TASK predicts that a Si vacancy near the interface of SiO2 on Si(001) (model 3) (3.3 Å into the Si from interface 2, at a site bonded to 4 Si) (remark: one site in one model; the defect moves or rebonds away from this site; a nearby site is lower; a lower state of another sort isn't counted; the same calculation in HSE06 missed its lab check) has a transition level above valence band of Si (+1/-2) of 0.78 eV.
HSE06 gives V_O near the interfaces of a HfO$_{2}$/SiO$_{2}$ bilayer on Si(001) (2.1 Å into the amorphous SiO2 from interface 2, the first interface of SiO2 with HfO2, at a site bonded to 2 Si) (remark: one site in one model; a metastable level; includes a wider rearrangement of the stack; not converged with the cell's size; this method missed its lab check) a transition level above valence band of Si (+2/+1) of 0.29 eV, a transition level below conduction band of Si (+2/+1) of 0.84 eV, a transition level above valence band of amorphous SiO2 (+2/+1) of 3.94 eV, a transition level below conduction band of amorphous SiO2 (+2/+1) of 3.53 eV, a transition level above valence band of amorphous HfO2 (+2/+1) of 3.48 eV and a transition level below conduction band of amorphous HfO2 (+2/+1) of 2.07 eV.
HISS predicts that near-interface H interstitial in Si$_{3}$N$_{4}$/Si(001) (bonded to 1 N (charge +1) or 2 Si (charge -1), 0.5 Å into Si from interface 1) (remark: one site in one model; one charge is only metastable; the same calculation in HSE06 missed its lab check) has a transition level above valence band of Si (+1/-1) of 1.47 eV.